Calculated properties

- thermal ALD of W on W(110) from WH2Cp2, then N2H4, doses: 10 Pa for 2 s then 100 Pa for 10 s, with 5 s purges: a mean-field microkinetic model on r²SCAN+rVV10//rev-vdW-DF2 (worse than guessing on published processes) (remark: this model missed its lab check; the precursor already loosens a ligand as it lands; the model has no sink for the precursor's carbon, so any that stays limits growth; saturation is unsure, as dense layers rebuild the surface; no growth of W, with solid C favoured; that may be false, as this functional puts deposition too far uphill) net W growth per cycle at 100 °C 0.00 atoms/nm², net W growth per cycle at 200 °C 0.00 atoms/nm², net W growth per cycle at 300 °C 0.00 atoms/nm²